Calculated properties

We ran HSE06 + transition-state theory with a kT/h prefactor on a-Al$_2$O$_3$/a-SiO$_2$ interface with a nearby oxygen vacancy (2.6 Å into the amorphous Al2O3 from interface 1, total charge +1, reaction: H in the O vacancy → the vacancy + H on a nearby anion) (remark: one path at one site in one model; the products have a lower arrangement; not checked against measurements) and found that its decadic logarithm of the ZPVE-corrected rate constant of the reverse reaction in s⁻¹ at 125 °C is 7.3 and its decadic logarithm of the ZPVE-corrected rate constant of the reverse reaction in s⁻¹ at 400 °C is 9.8.
When one Co atom on free-standing monolayer GaSe with one Se vacancy in the upper face is calculated with RPBE on r2SCAN+rVV10 geometries (remark: not checked against measurements; a trap on the path costs more to leave; from below, a trap on the path costs more to leave; leaving the opening costs more), the out-of-plane diffusion barrier across the sheet from the top side, from the landing site is 1.03 eV and the through-layer migration barrier for an atom landing on the lower face, relative to its landing site is 0.18 eV.
We ran r2SCAN on the Cu-O pair (Cu on Al's site and interstitial O) in Al (Fm-3m) (108-site supercell) and found that its Cu–O distance in the lowest-energy configuration found is 3.33 Å.
When a surface O atom (bonded to 3 Al; 3.0 Å below the adsorbate-free surface's top heavy atom) beside intact adsorbed Si(nPr)Cl3 on a-Al$_2$O$_3$ with OH coverage of 7.2 nm⁻² (adsorbate coverage of 0.90 per nm²) is calculated with r2SCAN ΔSCF on r2SCAN+rVV10 geometries (remark: its lab check passed, but had no case like this; one small patch, and a learned potential made the glass; the surface is metastable, as it has a lower form; at best metastable, as a reacted form is lower; a bond of the surface opens), the BE(O 1s) relative to E$_{vac}$ of the surface prior to adsorption (single-line experimental calibration) is 535.63 eV, the binding energy offset of the oxygen 1s photoemission peak from the substrate's own peak is -0.40 eV, the O 1s initial-state shift vs. the substrate line is -0.56 eV and the final-state component of the O 1s CLS (referenced to the substrate line) is 0.16 eV.
When an adatom of Ti on the S face on free-standing monolayer MoSSe (Janus 2H) is calculated with r2SCAN+rVV10 (remark: not checked against measurements), the binding energy of the free neutral atom to the sheet (positive if bound) is 3.19 eV.
When Co at the Zr position in m-ZrO$_2$ (spin-polarized, total moment 4 μB at charge state +1 and 5 μB at charge state 0) is calculated with r2SCAN (remark: the same atoms are lower as another defect; the spin is unsure; from an extrapolated curve; such barriers missed their lab check, and real ones can be far lower), the electron capture barrier from Marcus theory (initial charge state +1) is 1.99 eV.
We ran HSE06-D3(BJ)//r2SCAN+rVV10 on the etch step (*O)SiF3 + HF(g) → *OH + SiF4(g) (HF breaking the last Si-O back bond, with a neighbouring group of the surface as the proton's relay; once the site has reacted with 1 HF) on amorphous SiO2 with 4.1 OH per nm² (at a site where one Si atom starts bonded to F at 1.56, F at 1.57, F at 1.57, O at 1.59 Å, 1.45 nm² cell) (remark: not checked against measurements; one patch of a glass that a learned potential made; one site of one small amorphous model; the surface is metastable, as it has a lower form) and found that its adsorption energy before reaction (negative if bound) is -0.72 eV, its ΔE$_r$ from isolated reactants to desorbed products is 0.09 eV, its reaction energy ΔE = E(separated products) − E(separated reactants), best site found is -0.12 eV and its energy of reaction from the isolated reactants to the adsorbed products, without desorption is -0.26 eV.
When the etch step (*Ge)2(*SiH)SiF + HF(g) + H2O(g) → (*Ge)(*SiH)SiF2 + *GeH + H2O(g) (HF breaking the Si-Ge back bond, with H2O as the proton's relay; Ge in place of two of the site's Si neighbours) on Si(100)(2×1)-H, one H atop each dimer atom (periodic surface cell, 1.18 nm² in area) is calculated with rev-vdW-DF2//r2SCAN+rVV10 (remark: r2SCAN+rVV10 missed its lab check on barriers; a higher saddle may lie on the way; the saddle covers only a later part of the step; the saddle covers only part of the step), the backward barrier from the adsorbed product state is 1.14 eV.
We ran ωB97M-V//r2SCAN+rVV10 on the reaction N-H* + Ru(EtCp)2 → N-Ru(EtCp)* + EtCpH (Ru(EtCp)2 = bis(ethylcyclopentadienyl)ruthenium) at a full inhibitor layer of butylamine (bound by BuNH2 → C4H11N*; 1.7 per nm²) on amorphous Si$_3$N$_4$, surface groups: 4.3 NH$_2$/nm² + 4.3 NH/nm² (1.16 nm² of surface per supercell) (remark: not checked against measurements; an unconfirmed saddle; its edge-sharing tetrahedra may be unusually reactive; one patch of a glass that a learned potential made; the slab has a lower form) and found that its transition-state energy referenced to the reactants at infinite separation is 1.89 eV, its reaction barrier from the adsorbed state is 3.18 eV and its ΔE$_{TS}$ = E$_{TS}$(with inhibitor) − E$_{TS}$(without inhibitor), best site on each surface is -0.10 eV.
We ran HSE06 on r2SCAN geometries on an O atom (bonded to 3 Ga at 1.82 to 1.89 Å) in amorphous indium-gallium oxide (1:5 In:Ga) (quenched structure 2, no defects) (remark: such values missed their lab check; a learned potential made the glass) and found that its ¹⁷O quadrupolar coupling constant C_Q is 5.91 MHz.
We ran LAK on r2SCAN geometries on an In atom (bonded to 6 O; 3.94 Å from the defect) at interstitial H (charge -1; as a hydroxyl; nearest metals Zn at 2.3 Å, Ga at 2.4 Å, Zn at 2.7 Å, In at 2.8 Å and Ga at 2.8 Å) in amorphous oxide with a metal composition of In:Ga:Zn = 3:1:2 (remark: such values missed their lab check, which had only other elements; a learned potential made the glass; it may ionize in a larger cell; metals trap two of the electrons, and in HSE06 such forms are almost never as stable as charge +1; includes a lasting rearrangement of the glass) and found that its ¹¹⁵In C_Q is -189 MHz.
When gaseous Si(OMe)(OEt)⁺ (doublet, cation of: ethoxo(methoxo)silicon) is calculated with ωB97X-D3(BJ), the distance between the central Si atom and a coordinating O atom is 1.569 Å and the O–Si–O valence angle is 117 degrees.
We ran rev-vdW-DF2 on cyclo-C(O)CCHCHCH adsorbed on Cu(111) and found that its adsorbate net charge from Bader charge analysis is -1.08 e, its adsorbate-induced work function change, one adsorbate per 0.9 nm² is -0.28 eV and its highest harmonic wavenumber of the adsorbate is 3103 1/cm.
We ran ωB97X-D3(BJ) on gaseous SiMe3(OEt) (name: ethoxytrimethylsilane) and found that its max. bond angle C-Si-O is 110 degrees.
We ran LDA on r2SCAN+rVV10 geometries on (Al_Zr, V_O) defect pair at the 180° domain wall parallel to (010) in the polar orthorhombic Pca2₁ phase of ZrO$_2$ (tetragonal mode preserved across the wall, polar layers in registry, charge state +1, defect pair at (0, 0, 0) and (-0.25, -0.25, 0.25) in the nonpolar parent cell, 3-fold coordinated O site, one pair per 54 Å² of wall, wall motion with O remaining inside its cation tetrahedron) (remark: not checked against measurements; the wall slides freely from some places; uncorrected for its images' field, which can attract the wall) and found that its energy barrier for the DW to step through the point defect, easy direction of motion is 0.013 eV, its energy barrier for the DW to step through the point defect, hard direction of motion is 0.471 eV, its overall energy barrier for the domain wall to pass the defect, easier direction is 1.165 eV and its overall energy barrier for the domain wall to pass the defect, harder direction is 1.274 eV.
When N$_2$H$_4$ adsorbed on hydroxylated hexagonal La$_2$O$_3$(0001) with 10.0 OH per nm² (adsorbed as the whole molecule, 0.83 per square nanometre) is calculated with r2SCAN+rVV10 (remark: not checked against measurements; distant slab atoms move, so it may depend on the cell's size; one of several forms of this termination; the surface is metastable, as it has a lower form; a bond of the surface opens), the E$_{ads}$ (negative for stable adsorption) is -1.01 eV.
We ran optB88-vdW//rev-vdW-DF2 on the elementary step CF$_2$O* + * → CF$_2$* + O* on Mo(110) (remark: the same calculation in rev-vdW-DF2 missed its lab check) and found that its forward barrier E$_a$,fwd, referenced to the adsorbed reactant is 0.11 eV and its apparent activation energy relative to the gas-phase reactant is -1.37 eV.
We ran harmonic transition-state theory on r2SCAN+rVV10//rev-vdW-DF2 on bond scission in MoO(NH$_3$)* to give MoO* and NH$_3$* on a β-Mo$_2$N(001) slab terminated by Mo and N atoms (remark: the same calculation in rev-vdW-DF2 missed its lab check on barriers; the program warned about an electronic state) and found that its log10 of the reverse reaction rate per site in s⁻¹ at unit coverages and 300 °C is 4.8.
When an In atom (bonded to 5 O; 3.98 Å from the defect) at an O vacancy holding one H (charge -1; as H on metal; the missing O was bonded to 1 Ga and 2 Zn; nearest metals Ga at 1.8 Å, Zn at 2.0 Å, Zn at 2.7 Å, Ga at 3.0 Å and Ga at 3.3 Å) in amorphous InGaZnO4 (cooled at 3 K/ps) is calculated with HSE06 on r2SCAN geometries (remark: such values missed their lab check, which had only other elements; a learned potential made the glass; metals trap two of the electrons, and in HSE06 such forms are almost never as stable as charge +1; includes a lasting rearrangement of the glass), the ¹¹⁵In C_Q is 98 MHz.
When an unsupported 0.64-nm-thick nanosheet with (110) faces, made of IrAl (Pm-3m) (3 layers of atoms, upper face decorated with ordered hydrogen adatoms at an areal density of 7.9 nm⁻²) is calculated with PBEsol on rescaled r2SCAN geometries (remark: this method missed its lab check on elements' work functions), the electron work function W, mean of the top and bottom sides is 5.18 eV.
When the hop of a single Hf impurity into an adjacent Ru vacancy in Ru (P6$_3$/mmc) (jump vector (0.33, 0.67, 0.5) in fractional coordinates, jump length 2.64 Å) is calculated with PBEsol + a wind-force scattering model (remark: the same calculation in r2SCAN missed its lab check; its sign is often wrong in transition metals), the electron-wind coefficient K = Z*$_{wind}$ ρ for current along the jump (negative for a push along the electron flow) is 78 uOhm cm.
When an O atom (bonded to 3 In; 3.15 Å from the defect) at interstitial H (charge -1; as a hydroxyl; nearest metals Ga at 2.4 Å, In at 2.7 Å, In at 2.8 Å, In at 2.8 Å and In at 3.2 Å) in amorphous indium-gallium oxide (2:1 In:Ga) is calculated with HSE06 on r2SCAN geometries (remark: such values missed their lab check; a learned potential made the glass; it may ionize in a larger cell; metals trap two of the electrons, and in HSE06 such forms are almost never as stable as charge +1), the ¹⁷O quadrupolar coupling constant C_Q is 4.98 MHz.
We ran r2SCAN+rVV10 on the reaction Si-H + HCl → Si-Cl + H2 of one molecule with one Si-H bond in a-SiC:H (42 at.% H, Si$_{40}$C$_{44}$H$_{60}$) (at one 1.49 Å bond picked for a low transition state, with the attacked Si bonded to 1 H and 3 C, and the leaving H to 1 Si, in the product) (remark: the glass is a bond-switching model) and found that its d(Si–Cl) between the attacked atom and the Cl from the molecule is 2.08 Å.
We ran B3LYP-D4/C-PCM on the fourth intermediate in the aqueous cleavage of the Ge-O bond of Ge(OH)F2-OGe(OH)3 (a cluster model of GeO2) by OH⁻ (3 further explicit waters, etchant at 1 mol/L, associative path; at this point: adduct) and found that its Ge–O distance to the leaving group is 1.855 Å.